Computed values

When OsBa$_{2}$O$_{6}$ in #164 is calculated with PBEsol, the highest phonon frequency at q = 0 for the cell used in the calculation is 794.1 cm-1. When rock-salt GeTe is calculated with r2SCAN+rVV10, the highest phonon frequency at q = 0 for the cell used in the calculation is 86.67 cm-1.